Computed values

compound & method & remark & fragmentation energy at 0 K [eV] \\
\hline
gas-phase fragmentation of the AlH2F⁻ anion to F⁻ and neutral AlH2 & ωB97M-V//ωB97X-D3(BJ) & not checked against measurements & 3.72 \\